First-principles data

1. the gas-phase reaction InMe2(acac) → InMe(acac) + Me, acac: acetylacetonato: a collision-limit estimate on ωB97M-V//PBE0-D3(BJ) (remark: not checked against measurements) upper bound on log10(k∞/s⁻¹) at 200 °C -12.6, upper bound on log10(k∞/s⁻¹) at 300 °C -7.1, upper bound on log10(k∞/s⁻¹) at 400 °C -3.3
2. a-InGaZnO$_4$ cooled at a rate of 3 × 10¹² K/s, O atom (bonded to 2 In, 1 Ga and 1 Zn; 2.60 Å from the defect) at interstitial H (charge +1; as a hydroxyl; nearest metals Zn at 2.3 Å, In at 2.7 Å, In at 2.7 Å, In at 2.8 Å and Zn at 3.0 Å): LAK on r2SCAN geometries (remark: such values missed their lab check; a learned potential made the glass) C_Q(¹⁷O) -2.68 MHz
3. gas-phase dissociative electron attachment e⁻ + Zr(OEt)2 → Zr(OEt) + OEt⁻: PBE0-D3(BJ)//ωB97X-D3(BJ) (remark: not checked against measurements; a ground state's spin is unsure) thermochemical threshold at 0 K 3.40 eV
4. the reaction Mo(PhEt)2* → Mo(PhEt)* + PhEt* on Mo(321), PhEt: ethylbenzene: RPBE//rev-vdW-DF2 (remark: the barrier may be too low, as DFT didn't follow the whole path) energy barrier for the surface reaction from the adsorbed initial state 0.27 eV, transition-state energy referenced to the vapor-phase reactant -2.62 eV